Compound & Case & Functional & Remark & Result \\
\hline
In2O3 in the amorphous phase & 72 In atoms, quenched structure 7, no defects & r2SCAN meta-GGA & not checked against measurements; a learned potential made the glass & mean initial-state In 1s binding-energy shift (of the 6 bonded to 4 O, relative to the mean of all) 0.22 eV; mean initial-state In 1s binding-energy shift (of the 32 bonded to 5 O, relative to the mean of all) 0.05 eV; mean initial-state In 1s binding-energy shift (of the 34 bonded to 6 O, relative to the mean of all) -0.09 eV \\
amorphous In-Ga-Zn oxide (In:Ga:Zn = 3:2:1) & 36 In atoms, defect-free, quenched sample 4 & r2SCAN meta-GGA & not checked against measurements; a learned potential made the glass & mean initial-state In 1s binding-energy shift (of the 14 bonded to 5 O, relative to the mean of all) 0.11 eV; mean initial-state In 1s binding-energy shift (of the 20 bonded to 6 O, relative to the mean of all) -0.10 eV \\